{"formula": "H interstitial near the amorphous HfO2/monolayer WS2 interface", "case": "charge-dependent bonding (+1: 1 Hf + 1 O, -1: 2 Hf), 4.3 Å within a-HfO2 from interface 1", "xc": "HSE06+D3(BJ)", "remark": "one site in one model; shallow levels aren't counted", "energetically favored charge state across the whole bandgap of monolayer (ML) WS2 [e]": 1}